{"compound": "MgHf2Ag", "space_group": "P4mm", "method": "r2SCAN", "bulk modulus B [GPa]": 87}